{"formula": "C₁₃H₁₀CuN₂O₆", "sg": "P1̄, No. 2", "xc": "r²SCAN+rVV10", "volume magnetization μ0M [T]": 0.040}
{"formula": "Ag(AsF₆)₂", "sg": "P1̄, No. 2", "xc": "r²SCAN+rVV10", "volume magnetization μ0M [T]": 0.062}
{"formula": "Sr₅Cr₃O₁₂Cl", "sg": "P6₃, No. 173", "xc": "r²SCAN+U", "volume magnetization μ0M [T]": 0.11}
{"formula": "MnFeCo2", "sg": "Imm2", "xc": "r2SCAN meta-GGA", "volume magnetization μ0M [T]": 2.43, "spin polarization P at the Fermi energy [%]": -33}
{"formula": "Cs₄NaU₃O₁₂", "sg": "Im3̄m, No. 229", "xc": "r2SCAN meta-GGA", "volume magnetization μ0M [T]": 0.033, "spin polarization P at the Fermi energy [%]": -95}
{"formula": "Rb₂CdPu₃O₁₂", "sg": "P1, No. 1", "xc": "r2SCAN meta-GGA", "volume magnetization μ0M [T]": 0.070}
{"formula": "Cs₃AgCa₂Cl₉", "sg": "P3̄m1, No. 164", "xc": "r²SCAN+rVV10", "volume magnetization μ0M [T]": 0.026, "spin polarization P at the Fermi energy [%]": -100}
{"formula": "Ba₂TiRuO₆", "sg": "Fm3̄m, No. 225", "xc": "r2SCAN meta-GGA", "volume magnetization μ0M [T]": 0.18, "spin polarization P at the Fermi energy [%]": -100}
{"formula": "K₂FeNp₃O₁₂", "sg": "C2/m, No. 12", "xc": "r2SCAN meta-GGA", "volume magnetization μ0M [T]": 0.26}
{"formula": "Y3InN", "sg": "P63/mmc", "xc": "r2SCAN meta-GGA", "volume magnetization μ0M [T]": 0.10, "spin polarization P at the Fermi energy [%]": 75}
{"formula": "Pd4Pt3Ag", "sg": "C2/m", "xc": "r2SCAN meta-GGA", "volume magnetization μ0M [T]": 0.23, "spin polarization P at the Fermi energy [%]": -42}
{"formula": "Sc₅Au₄Sn", "sg": "P4/mmm, No. 123", "xc": "r2SCAN meta-GGA", "volume magnetization μ0M [T]": 0.018, "spin polarization P at the Fermi energy [%]": 16}
{"formula": "K₃LaU₂S₆", "sg": "C2/m, No. 12", "xc": "r²SCAN+rVV10", "volume magnetization μ0M [T]": 0.21}
{"formula": "FePdSe4", "sg": "C2/m", "xc": "r²SCAN+rVV10", "volume magnetization μ0M [T]": 0.23, "spin polarization P at the Fermi energy [%]": 16}
{"formula": "Hf₃Co", "sg": "Imm2, No. 44", "xc": "r2SCAN meta-GGA", "volume magnetization μ0M [T]": 0.10, "spin polarization P at the Fermi energy [%]": 47}
{"formula": "CsCaTiF₆", "sg": "C2/m, No. 12", "xc": "r²SCAN+U", "volume magnetization μ0M [T]": 0.071}